{"formula": "MgO", "sg": "Fm-3m", "case": "vacancy of Mg, charge -1, spin 1/2, about C4v symmetry, nucleus: Mg with 6 O at 2.02 to 2.15 Å, 2.15 Å from the atom with the most spin, mean of 4 alike", "xc": "PBEsol on HSE06 geometries", "remark": "HSE06, which gave the structure, may spread the hole too far; the isotropic part lacks core polarization", "²⁵Mg isotropic hyperfine coupling constant [MHz]": 1.79, "²⁵Mg axial hyperfine parameter b (A∥ = a + 2b) [MHz]": -0.11}
{"formula": "low quartz (silica)", "case": "pair made of Si-site Mg and O-site C (Mg_Si–C_O), charge -1, spin 1/2, about C1 symmetry, nucleus: Mg with 3 O at 1.85 to 2.41 Å and 1 C at 2.06 Å, part of the defect, 2.06 Å from the atom with the most spin", "xc": "r2SCAN on HSE06 geometries", "remark": "the isotropic part lacks core polarization", "²⁵Mg isotropic hyperfine coupling constant [MHz]": 9.16, "²⁵Mg axial hyperfine parameter b (A∥ = a + 2b) [MHz]": -0.35}